Computed values

Ca2PtSe (P4/mmm) by RS-DDH -> calculated band gap 1.58 eV
Al2In2PAsSb2 (Fmm2) by HISS -> calculated band gap 1.21 eV
Mo4CoP (I422) by TM -> calculated band gap 0.00 eV
RuIr3 (Cmmm) by HSE12 -> calculated band gap 0.00 eV